Computed values

An iron-for-aluminum substitution (Fe_Al) in α-Al2O3 (charge 0, spin 5/2, about C3 symmetry, nucleus: Al with 6 O at 1.84 to 1.97 Å, 3.22 Å from the atom with the most spin, mean of 3 alike) was studied in HSE06 (remark: the isotropic part lacks core polarization), where its principal ²⁷Al hyperfine value (smallest in size) equals 0.14 MHz, its principal ²⁷Al hyperfine value (middle in size) equals 0.33 MHz and its principal ²⁷Al hyperfine value (largest in size) equals 2.13 MHz. Within HSE06, an arsenic-for-nitrogen substitution (As_N) in aluminum nitride AlN (charge +1, spin 1/2, about C3v symmetry, nucleus: Al with 4 N at 1.90 to 1.91 Å, 3.13 Å from the atom with the most spin) (remark: the isotropic part lacks core polarization) is found to have a principal ²⁷Al hyperfine value (smallest in size) of 4.31 MHz, a principal ²⁷Al hyperfine value (middle in size) of 4.31 MHz and a principal ²⁷Al hyperfine value (largest in size) of 4.93 MHz. Within HSE06, Al on Ti's site in anatase TiO2 in I41/amd (charge 0, spin 1/2, about Cs symmetry, nucleus: Al with 6 O at 1.85 to 1.94 Å, part of the defect, 1.94 Å from the atom with the most spin) (remark: a lower, rearranged state exists; the isotropic part lacks core polarization) is found to have a principal ²⁷Al hyperfine value (smallest in size) of -14.8 MHz, a principal ²⁷Al hyperfine value (middle in size) of -18.1 MHz and a principal ²⁷Al hyperfine value (largest in size) of -18.3 MHz. The aluminum–vacancy complex (Al_Si–Va_Si) in Si (charge -1, spin 1, about D3d symmetry, nucleus: Al with 6 Si at 2.74 to 2.76 Å, part of the defect, 2.74 Å from the atom with the most spin) was studied in HSE06 (remark: the ground state is unsure; the isotropic part lacks core polarization), where its principal ²⁷Al hyperfine value (smallest in size) equals -74.3 MHz, its principal ²⁷Al hyperfine value (middle in size) equals -76.7 MHz and its principal ²⁷Al hyperfine value (largest in size) equals -76.7 MHz. The aluminum–hydrogen complex (Al_Si–H_i) in β-Si3N4 in P63/m, hexagonal (charge -1, spin 1/2, about Cs symmetry, nucleus: Al with 4 N at 1.83 to 1.84 Å, part of the defect, 2.59 Å from the atom with the most spin) was studied in HSE06 (remark: this charge is never the stable one; the isotropic part lacks core polarization), where its principal ²⁷Al hyperfine value (smallest in size) equals -0.05 MHz, its principal ²⁷Al hyperfine value (middle in size) equals -1.49 MHz and its principal ²⁷Al hyperfine value (largest in size) equals -1.90 MHz.